formula, space group, system, functional, remark, result
GaTe, -, isolated sheet, r2SCAN, -, lowest optical phonon at the zone centre (negative if imaginary) 46.62 cm⁻¹
TaRuRhCo, No. 47, uniaxial strain ε = +1.5% along [010], PET-OMat-S (machine-learned potential), -, lowest optical phonon at the zone centre (negative if imaginary) 121.0 cm⁻¹
In₂Al₅P₇, No. 119, -, GFN1-xTB (tight binding), -, lowest optical phonon at the zone centre (negative if imaginary) 45.69 cm⁻¹
PbSiCTe, R3m, -, LDA, -, lowest optical phonon at the zone centre (negative if imaginary) 53.69 cm⁻¹
CuAu-ordered In₀.₅Ga₀.₅Sb, No. 115, uniaxial strain ε = -1% along [110], PBEsol, -, lowest optical phonon at the zone centre (negative if imaginary) 41.19 cm⁻¹
TiGe₃O₈, No. 65, -, PBEsol, -, lowest optical phonon at the zone centre (negative if imaginary) 119.0 cm⁻¹; mean electronic relative permittivity 5.211
Cs₂LiSbI₆, No. 225, "+1.5% (001) biaxial strain, out-of-plane dimension fixed", SevenNet-0 (machine-learned potential), -, lowest optical phonon at the zone centre (negative if imaginary) -63.24 cm⁻¹
In₄Ga₂PAs₅, No. 5, -, SevenNet-0 (machine-learned potential), -, lowest optical phonon at the zone centre (negative if imaginary) 52.86 cm⁻¹
Y₄As₂O₃, No. 187, -, MACE-MPA-0+D3(BJ) (machine-learned potential), -, lowest optical phonon at the zone centre (negative if imaginary) -94.15 cm⁻¹
BaSbCl, No. 9, uniaxial strain ε = +1% along [010], SevenNet-0+D3(BJ) (machine-learned potential), doubtful: it relaxed to a cell whose proportions differ from the given one's by over 8%, lowest optical phonon at the zone centre (negative if imaginary) 33.35 cm⁻¹
Nb₄Co₇Ge₆, No. 229, -, SevenNet-0 (machine-learned potential), -, lowest optical phonon at the zone centre (negative if imaginary) 56.69 cm⁻¹
MgO, No. 136, -, rigid-ion Morse (force field), -, lowest optical phonon at the zone centre (negative if imaginary) 71.18 cm⁻¹
ordered AlP₀.₅Sb₀.₅, No. 160, -0.5% (10-10) biaxial strain, PET-OMAD-S (machine-learned potential), -, lowest optical phonon at the zone centre (negative if imaginary) 69.36 cm⁻¹
InGa₂Sb₃, No. 156, -, PET-OMAD-S+D3(BJ) (machine-learned potential), -, lowest optical phonon at the zone centre (negative if imaginary) 29.87 cm⁻¹
Li2CuSb, F-43m, -, WC, -, lowest optical phonon at the zone centre (negative if imaginary) 138.6 cm⁻¹
Ta₂TiNbO₈, No. 44, -, PET-OMat-S (machine-learned potential), -, lowest optical phonon at the zone centre (negative if imaginary) 48.99 cm⁻¹